* Cd3BeS4 (space group I-42m), electrons: HSE06+SOC 600 K Seebeck coefficient when doped to 1e+18 carriers per cubic centimeter -386 μV/K, 600 K Seebeck coefficient when doped to 1e+19 carriers per cubic centimeter -198 μV/K, 600 K Seebeck coefficient when doped to 1e+20 carriers per cubic centimeter -64 μV/K
* Cu2InGaS4 (space group I-4), electrons: r2SCAN+SOC (remark: The undoped crystal's own electrons and holes change the coefficient by 10 μV/K or more up to 10¹⁸ per cm³ at 900 K, and the second set's often at heavier doping and lower temperature too. Those values hang on the gap, and on giving electrons and holes the same relaxation time. r2SCAN usually makes a gap too narrow. HSE06 gives these bands a gap of 1.67 eV) 600 K Seebeck coefficient when doped to 1e+18 carriers per cubic centimeter -340 μV/K, 600 K Seebeck coefficient when doped to 1e+19 carriers per cubic centimeter -162 μV/K, 600 K Seebeck coefficient when doped to 1e+20 carriers per cubic centimeter -55 μV/K
* sperrylite (PtAs2), holes: HSE06+SOC 600 K Seebeck coefficient when doped to 1e+18 carriers per cubic centimeter 601 μV/K, 600 K Seebeck coefficient when doped to 1e+19 carriers per cubic centimeter 417 μV/K, 600 K Seebeck coefficient when doped to 1e+20 carriers per cubic centimeter 227 μV/K, 600 K Seebeck coefficient when doped to 1e+21 carriers per cubic centimeter 89 μV/K
* PbC12N4H10Cl2 (space group P-1), electrons: r2SCAN+SOC 600 K Seebeck coefficient when doped to 1e+18 carriers per cubic centimeter -697 μV/K, 600 K Seebeck coefficient when doped to 1e+19 carriers per cubic centimeter -498 μV/K, 600 K Seebeck coefficient when doped to 1e+20 carriers per cubic centimeter -300 μV/K, 600 K Seebeck coefficient when doped to 1e+21 carriers per cubic centimeter -99 μV/K
* K2AuP (space group Cmcm), electrons: r2SCAN+SOC (remark: The undoped crystal's own electrons and holes change the coefficient by 10 μV/K or more up to 10¹⁸ per cm³ at 900 K, and the second set's often at heavier doping and lower temperature too. Those values hang on the gap, and on giving electrons and holes the same relaxation time. r2SCAN usually makes a gap too narrow. HSE06 gives these bands a gap of 1.41 eV) 600 K Seebeck coefficient when doped to 1e+18 carriers per cubic centimeter -482 μV/K, 600 K Seebeck coefficient when doped to 1e+19 carriers per cubic centimeter -288 μV/K, 600 K Seebeck coefficient when doped to 1e+20 carriers per cubic centimeter -125 μV/K, 600 K Seebeck coefficient when doped to 1e+21 carriers per cubic centimeter -57 μV/K
* Ba2SrSnO (space group Imma), holes: r2SCAN+SOC (remark: The undoped crystal's own electrons and holes change the coefficient by 10 μV/K or more up to 10¹⁹ per cm³ at 300 K, up to 10²⁰ at 600 K and up to 10²⁰ at 900 K, and the second set's often at heavier doping and lower temperature too. Those values, of which some even have their sign reversed, hang on the overlap, and on giving electrons and holes the same relaxation time. r2SCAN can close a real gap. HSE06 gives these bands no gap) 600 K Seebeck coefficient when doped to 1e+18 carriers per cubic centimeter 9 μV/K, 600 K Seebeck coefficient when doped to 1e+19 carriers per cubic centimeter 35 μV/K, 600 K Seebeck coefficient when doped to 1e+20 carriers per cubic centimeter 91 μV/K, 600 K Seebeck coefficient when doped to 1e+21 carriers per cubic centimeter 55 μV/K
* Ag2MoO4 (space group Fd-3m), holes: r2SCAN+SOC 600 K Seebeck coefficient when doped to 1e+18 carriers per cubic centimeter 810 μV/K, 600 K Seebeck coefficient when doped to 1e+19 carriers per cubic centimeter 612 μV/K, 600 K Seebeck coefficient when doped to 1e+20 carriers per cubic centimeter 415 μV/K, 600 K Seebeck coefficient when doped to 1e+21 carriers per cubic centimeter 231 μV/K
* Ba3CaSn2O6 (space group P-3m1), electrons: r2SCAN+SOC 600 K Seebeck coefficient when doped to 1e+18 carriers per cubic centimeter -637 μV/K, 600 K Seebeck coefficient when doped to 1e+19 carriers per cubic centimeter -440 μV/K, 600 K Seebeck coefficient when doped to 1e+20 carriers per cubic centimeter -255 μV/K, 600 K Seebeck coefficient when doped to 1e+21 carriers per cubic centimeter -122 μV/K
* SnB2S4 (space group Cccm), holes: r2SCAN+SOC 600 K Seebeck coefficient when doped to 1e+18 carriers per cubic centimeter 642 μV/K, 600 K Seebeck coefficient when doped to 1e+19 carriers per cubic centimeter 444 μV/K, 600 K Seebeck coefficient when doped to 1e+20 carriers per cubic centimeter 248 μV/K, 600 K Seebeck coefficient when doped to 1e+21 carriers per cubic centimeter 78 μV/K
* LiInO2 (space group I41/amd), electrons: HSE06+SOC 600 K Seebeck coefficient when doped to 1e+18 carriers per cubic centimeter -431 μV/K, 600 K Seebeck coefficient when doped to 1e+19 carriers per cubic centimeter -238 μV/K, 600 K Seebeck coefficient when doped to 1e+20 carriers per cubic centimeter -84 μV/K
* NaCa4(BO3)3 (space group Ama2), electrons: r2SCAN+SOC 600 K Seebeck coefficient when doped to 1e+18 carriers per cubic centimeter -513 μV/K, 600 K Seebeck coefficient when doped to 1e+19 carriers per cubic centimeter -317 μV/K, 600 K Seebeck coefficient when doped to 1e+20 carriers per cubic centimeter -140 μV/K
* PdSe2O5 (space group C2/c), electrons: HSE06+SOC 600 K Seebeck coefficient when doped to 1e+18 carriers per cubic centimeter -711 μV/K, 600 K Seebeck coefficient when doped to 1e+19 carriers per cubic centimeter -513 μV/K, 600 K Seebeck coefficient when doped to 1e+20 carriers per cubic centimeter -314 μV/K, 600 K Seebeck coefficient when doped to 1e+21 carriers per cubic centimeter -119 μV/K
* MgHg2Te3 (space group Cc), electrons: r2SCAN+SOC (remark: The undoped crystal's own electrons and holes change the coefficient by 10 μV/K or more up to 10¹⁸ per cm³ at 900 K, and the second set's often at heavier doping and lower temperature too. Those values hang on the gap, and on giving electrons and holes the same relaxation time. r2SCAN usually makes a gap too narrow. HSE06 gives these bands a gap of 0.77 eV) 600 K Seebeck coefficient when doped to 1e+18 carriers per cubic centimeter -246 μV/K, 600 K Seebeck coefficient when doped to 1e+19 carriers per cubic centimeter -102 μV/K
* BaMgP2O7 (space group P21/c), holes: r2SCAN+SOC (remark: The holes are so heavy that they may hop rather than move in bands, which the calculation assumes) 600 K Seebeck coefficient when doped to 1e+18 carriers per cubic centimeter 809 μV/K, 600 K Seebeck coefficient when doped to 1e+19 carriers per cubic centimeter 611 μV/K, 600 K Seebeck coefficient when doped to 1e+20 carriers per cubic centimeter 413 μV/K, 600 K Seebeck coefficient when doped to 1e+21 carriers per cubic centimeter 215 μV/K
* CoGeS (space group P21/c), electrons: r2SCAN+SOC (remark: The undoped crystal's own electrons and holes change the coefficient by 10 μV/K or more up to 10¹⁹ per cm³ at 300 K, up to 10²⁰ at 600 K and up to 10²¹ at 900 K, and the second set's often at heavier doping and lower temperature too. Those values, of which some even have their sign reversed, hang on the gap, and on giving electrons and holes the same relaxation time. r2SCAN usually makes a gap too narrow. HSE06 gives these bands a gap of 0.39 eV) 600 K Seebeck coefficient when doped to 1e+18 carriers per cubic centimeter 146 μV/K, 600 K Seebeck coefficient when doped to 1e+19 carriers per cubic centimeter 116 μV/K, 600 K Seebeck coefficient when doped to 1e+20 carriers per cubic centimeter -171 μV/K, 600 K Seebeck coefficient when doped to 1e+21 carriers per cubic centimeter -186 μV/K
* SrAl2O(BO3)2 (space group R-3c), holes: HSE06+SOC (remark: The holes are so heavy that they may hop rather than move in bands, which the calculation assumes) 600 K Seebeck coefficient when doped to 1e+18 carriers per cubic centimeter 840 μV/K, 600 K Seebeck coefficient when doped to 1e+19 carriers per cubic centimeter 641 μV/K, 600 K Seebeck coefficient when doped to 1e+20 carriers per cubic centimeter 443 μV/K, 600 K Seebeck coefficient when doped to 1e+21 carriers per cubic centimeter 243 μV/K
* MgZnTe2 (space group Pmn21), holes: HSE06+SOC 600 K Seebeck coefficient when doped to 1e+18 carriers per cubic centimeter 589 μV/K, 600 K Seebeck coefficient when doped to 1e+19 carriers per cubic centimeter 392 μV/K, 600 K Seebeck coefficient when doped to 1e+20 carriers per cubic centimeter 205 μV/K, 600 K Seebeck coefficient when doped to 1e+21 carriers per cubic centimeter 64 μV/K
* Sr3CaS4 (space group Cmmm), holes: r2SCAN+SOC 600 K Seebeck coefficient when doped to 1e+18 carriers per cubic centimeter 660 μV/K, 600 K Seebeck coefficient when doped to 1e+19 carriers per cubic centimeter 462 μV/K, 600 K Seebeck coefficient when doped to 1e+20 carriers per cubic centimeter 272 μV/K, 600 K Seebeck coefficient when doped to 1e+21 carriers per cubic centimeter 120 μV/K
* ErAgPb (space group P-62m), holes: r2SCAN+SOC (remark: The undoped crystal's own electrons and holes change the coefficient by 10 μV/K or more up to 10²⁰ per cm³ at 300 K, up to 10²¹ at 600 K and up to 10²¹ at 900 K, and the second set's often at heavier doping and lower temperature too. Those values, of which some even have their sign reversed, hang on the overlap, and on giving electrons and holes the same relaxation time. r2SCAN can close a real gap. In the DFT code and without spin-orbit coupling, HSE06 gives these bands no gap) 600 K Seebeck coefficient when doped to 1e+18 carriers per cubic centimeter -12 μV/K, 600 K Seebeck coefficient when doped to 1e+19 carriers per cubic centimeter -11 μV/K, 600 K Seebeck coefficient when doped to 1e+20 carriers per cubic centimeter -6 μV/K, 600 K Seebeck coefficient when doped to 1e+21 carriers per cubic centimeter 42 μV/K
* BaSrAuSb (space group F-43m), holes: r2SCAN+SOC (remark: The undoped crystal's own electrons and holes change the coefficient by 10 μV/K or more up to 10¹⁹ per cm³ at 900 K, and the second set's often at heavier doping and lower temperature too. Those values hang on the gap, and on giving electrons and holes the same relaxation time. r2SCAN usually makes a gap too narrow. HSE06 gives these bands a gap of 0.85 eV) 600 K Seebeck coefficient when doped to 1e+18 carriers per cubic centimeter 629 μV/K, 600 K Seebeck coefficient when doped to 1e+19 carriers per cubic centimeter 438 μV/K, 600 K Seebeck coefficient when doped to 1e+20 carriers per cubic centimeter 250 μV/K, 600 K Seebeck coefficient when doped to 1e+21 carriers per cubic centimeter 104 μV/K
* Sr2Ca2Bi2S (space group I4/mmm), holes: r2SCAN+SOC (remark: The undoped crystal's own electrons and holes change the coefficient by 10 μV/K or more up to 10¹⁸ per cm³ at 900 K, and the second set's often at heavier doping and lower temperature too. Those values hang on the gap, and on giving electrons and holes the same relaxation time. r2SCAN usually makes a gap too narrow) 600 K Seebeck coefficient when doped to 1e+18 carriers per cubic centimeter 471 μV/K, 600 K Seebeck coefficient when doped to 1e+19 carriers per cubic centimeter 284 μV/K, 600 K Seebeck coefficient when doped to 1e+20 carriers per cubic centimeter 137 μV/K, 600 K Seebeck coefficient when doped to 1e+21 carriers per cubic centimeter 31 μV/K
* LaBi5O9 (space group Cm), electrons: r2SCAN+SOC 600 K Seebeck coefficient when doped to 1e+18 carriers per cubic centimeter -640 μV/K, 600 K Seebeck coefficient when doped to 1e+19 carriers per cubic centimeter -442 μV/K, 600 K Seebeck coefficient when doped to 1e+20 carriers per cubic centimeter -244 μV/K, 600 K Seebeck coefficient when doped to 1e+21 carriers per cubic centimeter -76 μV/K
* CaCuScTe2Se (space group Cmcm), holes: r2SCAN+SOC (remark: The undoped crystal's own electrons and holes change the coefficient by 10 μV/K or more up to 10¹⁸ per cm³ at 600 K and up to 10¹⁹ at 900 K, and the second set's often at heavier doping and lower temperature too. Those values hang on the gap, and on giving electrons and holes the same relaxation time. r2SCAN usually makes a gap too narrow. HSE06 gives these bands a gap of 0.84 eV) 600 K Seebeck coefficient when doped to 1e+18 carriers per cubic centimeter 340 μV/K, 600 K Seebeck coefficient when doped to 1e+19 carriers per cubic centimeter 315 μV/K, 600 K Seebeck coefficient when doped to 1e+20 carriers per cubic centimeter 160 μV/K, 600 K Seebeck coefficient when doped to 1e+21 carriers per cubic centimeter 57 μV/K
* TaMoN (space group P4/nmm), holes: HSE06+SOC 600 K Seebeck coefficient when doped to 1e+18 carriers per cubic centimeter 5 μV/K, 600 K Seebeck coefficient when doped to 1e+19 carriers per cubic centimeter 5 μV/K, 600 K Seebeck coefficient when doped to 1e+20 carriers per cubic centimeter 5 μV/K, 600 K Seebeck coefficient when doped to 1e+21 carriers per cubic centimeter 2 μV/K
* CaRhIn4 (space group Pmma), electrons: r2SCAN+SOC (remark: The undoped crystal's own electrons and holes change the coefficient by 10 μV/K or more up to 10²¹ per cm³ at 300 K, up to 10²¹ at 600 K and up to 10²¹ at 900 K, and the second set's often at heavier doping and lower temperature too. Those values, of which some even have their sign reversed, hang on the overlap, and on giving electrons and holes the same relaxation time. HSE06 gives these bands no gap) 600 K Seebeck coefficient when doped to 1e+18 carriers per cubic centimeter 1 μV/K, 600 K Seebeck coefficient when doped to 1e+19 carriers per cubic centimeter 1 μV/K, 600 K Seebeck coefficient when doped to 1e+20 carriers per cubic centimeter 2 μV/K, 600 K Seebeck coefficient when doped to 1e+21 carriers per cubic centimeter 5 μV/K
* Cu2ZnSiS4 (space group Pc), electrons: r2SCAN+SOC 600 K Seebeck coefficient when doped to 1e+18 carriers per cubic centimeter -466 μV/K, 600 K Seebeck coefficient when doped to 1e+19 carriers per cubic centimeter -284 μV/K, 600 K Seebeck coefficient when doped to 1e+20 carriers per cubic centimeter -176 μV/K, 600 K Seebeck coefficient when doped to 1e+21 carriers per cubic centimeter -89 μV/K
* RbSbS2 (space group P-1), holes: r2SCAN+SOC 600 K Seebeck coefficient when doped to 1e+18 carriers per cubic centimeter 767 μV/K, 600 K Seebeck coefficient when doped to 1e+19 carriers per cubic centimeter 568 μV/K, 600 K Seebeck coefficient when doped to 1e+20 carriers per cubic centimeter 370 μV/K, 600 K Seebeck coefficient when doped to 1e+21 carriers per cubic centimeter 174 μV/K
* Sr2PdO3 (space group Immm), electrons: HSE06+SOC 600 K Seebeck coefficient when doped to 1e+18 carriers per cubic centimeter -672 μV/K, 600 K Seebeck coefficient when doped to 1e+19 carriers per cubic centimeter -473 μV/K, 600 K Seebeck coefficient when doped to 1e+20 carriers per cubic centimeter -276 μV/K, 600 K Seebeck coefficient when doped to 1e+21 carriers per cubic centimeter -88 μV/K
* BaWTeO5F2 (space group P21/c), holes: HSE06+SOC 600 K Seebeck coefficient when doped to 1e+18 carriers per cubic centimeter 682 μV/K, 600 K Seebeck coefficient when doped to 1e+19 carriers per cubic centimeter 484 μV/K, 600 K Seebeck coefficient when doped to 1e+20 carriers per cubic centimeter 287 μV/K, 600 K Seebeck coefficient when doped to 1e+21 carriers per cubic centimeter 96 μV/K
* ZrTi2Ni4As4 (space group Pm), electrons: r2SCAN+SOC (remark: The undoped crystal's own electrons and holes change the coefficient by 10 μV/K or more up to 10²¹ per cm³ at 300 K, up to 10²¹ at 600 K and up to 10²¹ at 900 K, and the second set's often at heavier doping and lower temperature too. Those values hang on the overlap, and on giving electrons and holes the same relaxation time. r2SCAN can close a real gap. HSE06 gives these bands no gap) 600 K Seebeck coefficient when doped to 1e+18 carriers per cubic centimeter -2 μV/K, 600 K Seebeck coefficient when doped to 1e+19 carriers per cubic centimeter -2 μV/K, 600 K Seebeck coefficient when doped to 1e+20 carriers per cubic centimeter -6 μV/K, 600 K Seebeck coefficient when doped to 1e+21 carriers per cubic centimeter -34 μV/K
* Al5C3N (space group P63/mmc), electrons: HSE06+SOC 600 K Seebeck coefficient when doped to 1e+21 carriers per cubic centimeter -53 μV/K
* SrAg2SiSe4 (space group I222), holes: r2SCAN+SOC (remark: The undoped crystal's own electrons and holes change the coefficient by 10 μV/K or more up to 10¹⁸ per cm³ at 900 K, and the second set's often at heavier doping and lower temperature too. Those values hang on the gap, and on giving electrons and holes the same relaxation time. r2SCAN usually makes a gap too narrow. HSE06 gives these bands a gap of 0.97 eV) 600 K Seebeck coefficient when doped to 1e+18 carriers per cubic centimeter 448 μV/K, 600 K Seebeck coefficient when doped to 1e+19 carriers per cubic centimeter 264 μV/K, 600 K Seebeck coefficient when doped to 1e+20 carriers per cubic centimeter 101 μV/K